First-principles data

Calculations on BiCs2F6K (space group Fm-3m) with r²SCAN+rVV10 yield a density of 4.85 g cm⁻³, a signed distance to the hull of all other phases (positive above) of 6 meV per atom and a cohesive energy of 3.93 eV per atom. Calculations on Cs4MnO4 (space group I-4) with r²SCAN+U yield a density of 4.76 g cm⁻³. With r²SCAN+rVV10, we obtain for HgO2Zn (space group I-42d) a density of 8.73 g cm⁻³, a signed distance to the hull of all other phases (positive above) of 99 meV per atom, a cohesive energy of 2.99 eV per atom and a DOS(EF) of 0.02 per eV per atom. With r²SCAN+rVV10, we obtain for Be2CdTe3 (space group P42/mnm) a density of 5.23 g cm⁻³, a signed distance to the hull of all other phases (positive above) of 83 meV per atom and a cohesive energy of 3.17 eV per atom. With r2SCAN, we obtain for B2CPmPt2 (space group I4/mmm) a density of 11.96 g cm⁻³, a signed distance to the hull of all other phases (positive above) of 33 meV per atom and a DOS(EF) of 0.20 per eV per atom. Calculations on O8Pb6Ti (space group P21/c) with SCAN yield a density of 8.29 g cm⁻³. Calculations on O3RaTc (space group P63/mmc) with r2SCAN yield a density of 8.53 g cm⁻³, a signed distance to the hull of all other phases (positive above) of -93 meV per atom and a cohesive energy of 5.58 eV per atom. Calculations on SeSn (space group Pbca) with r2SCAN yield a density of 5.54 g cm⁻³, a signed distance to the hull of all other phases (positive above) of 23 meV per atom and a cohesive energy of 3.33 eV per atom. Experimentally, SeSn (Pnma) has a cohesive energy of 619 kJ/mol, or 3.21 eV per atom (heats of formation). Experimentally, SeSn (orthorhombic, Pnma) has a density of 6.18 g/cm³.